Calculated properties

Within r²SCAN, Na3NbS2Se2 (space group Cmm2) is found to have a calculated smallest direct gap of 2.981 eV. NO (space group P21/c) was studied in G0W0+BSE, where its binding energy of the lowest direct exciton equals 2.876 eV, its energy of the lowest bright exciton equals 6.459 eV and its refractive index at 589 nm with excitons equals 1.583. Within GGA-PBEsol, ZnZrPd2 (space group P6_3/mmc) is found to have a bulk modulus of 159 GPa. Sc4AsP3S8Se8 (space group C2) was studied in HSE, where its calculated smallest direct gap equals 1.777 eV and its hole mass (harmonic mean over directions) equals 1.320 m_e. BaAg2TlSe4 (space group I-42m) was studied in PET-OMAD-S (machine-learned potential), where its energy of formation equals -0.59 eV per atom. Li2PtH6 (space group Fm-3m) was studied in r²SCAN, where its energy of formation equals -0.43 eV per atom. Within PET-OMat-S (machine-learned potential), ScRuSn5 (space group P4/mmm) is found to have a bulk modulus of 70 GPa. Within PBE0@PBE, AgBi2S3Cl (space group P2_1/m) (+2% biaxial strain in the (001) plane, other dimensions held) is found to have a calculated smallest direct gap of 2.554 eV. Nb3VO10 (space group P1) was studied in r²SCAN, where its longest distance from Nb to its first shell of neighbours equals 2.302 Å. Within DFT-LDA, B2Sb3N4P (space group I-4m2) is found to have an energy of formation of 0.16 eV per atom. Within PET-OMAD-S (machine-learned potential), Pb3SeTe2 (space group P-3m1) is found to have a volume of 31.7 Å³ per atom. Within r²SCAN+rVV10, SiMnSe4 (space group C2/m) is found to have a volume of 21.4 Å³ per atom.